First-principles data

Within DFT-r2SCAN, Mg3Rh2AuIn3 (space group P-62m) is found to have a volume of 18.1 Å³ per atom. DyReB4 (space group Pbam) was studied in DFT-r2SCAN, where its volume equals 10.3 Å³ per atom. Within DFT-r2SCAN, MnFeGa (space group Pnma) is found to have a volume of 13.1 Å³ per atom. ScHfInAl (space group P4mm) was studied in DFT-r2SCAN, where its volume equals 20.3 Å³ per atom.